Simulation summary

We ran DFT-HSE06 on L21 ScAu2In (r2SCAN structure) and found that its specific Sharvin conductance, (001) plane is 0.616 ×10¹⁵ S/m², its specific Sharvin conductance, (110) plane is 0.625 ×10¹⁵ S/m² and its specific Sharvin conductance, (111) plane is 0.670 ×10¹⁵ S/m².